- hydroxylated α-cristobalite SiO2(101) (single silanols, 4.9 OH/nm²), band of the N-Si stretch of SiH bonded to two N and O (mixed with the symmetric N-C stretch of CH3 bonded to N; one mode per cell) at the reacting site after the step Hf-O-H* + SiH(NMe2)3 → Hf-O-SiH(NMe2)2* + HNMe2 (earlier: HfCl4 binds at O-H and loses Cl as HCl, then H2O replaces the grafted group's Cl with OH, releasing HCl (three times)), lateral cell size 1.6 nm²: DFT-PBEsol (remark: not checked against measurements; the product may have lower forms; rough, from few k-points) sum of the two in-plane components of the infrared intensity per cell 89 km/mol
- bare β-Si3N4(0001), band of the symmetric C-H stretch of CH3 bonded to Si (one mode per cell) at the reacting site after the step SiMe3(NMe2) → SiMe3* + NMe2*, 1.5 nm² cell: r2SCAN+rVV10 (remark: not checked against measurements; the product may have lower forms) integrated IR absorption intensity per cell, polarised along the surface normal 3.2 km/mol
- pristine Ru(0001) slab, band of the W-F stretch of F bonded to Ru and W (2 modes per cell) at the reacting site after the step WF4* → WF3* + F* (earlier: WF6 dissociates at its bond to F, then the fragment gives F to the face), lateral cell size 1.0 nm²: r2SCAN+rVV10 (remark: not checked against measurements; the product may have lower forms) integrated IR absorption intensity per cell, polarised along the surface normal 1.9 km/mol
- hydroxylated monoclinic HfO2(-111) slab carrying 2.3 bridging and 2.3 terminal OH groups per square nanometer, band of the bend of OH bonded to two Hf (the 3rd highest in wavenumber of 3 such; one mode per cell) at the reacting site after the step O-H* + HfBr4 → O-HfBr3* + HBr, lateral cell size 1.3 nm²: r2SCAN+rVV10 (remark: not checked against measurements; the product may have lower forms) integrated IR absorption intensity per cell, polarised along the surface normal 72 km/mol